First-principles data

SrPdGa2 (R-3m) by r2SCAN => EFG V_zz (Sr) -1.93 ×10²¹ V/m², (V_xx − V_yy)/V_zz at the Sr site 0.00, absolute value of the nuclear quadrupole coupling constant of strontium 14.2 MHz, highest Sr NQR frequency 2.37 MHz, EFG V_zz (Pd) 5.04 ×10²¹ V/m², (V_xx − V_yy)/V_zz at the Pd site 0.00
ScFeAl (Imma) by r2SCAN => EFG V_zz (Sc) 0.90 ×10²¹ V/m², (V_xx − V_yy)/V_zz at the Sc site 0.48, absolute value of the nuclear quadrupole coupling constant of scandium 4.79 MHz, highest Sc NQR frequency 1.00 MHz, EFG V_zz (Fe) -3.68 ×10²¹ V/m², (V_xx − V_yy)/V_zz at the Fe site 0.08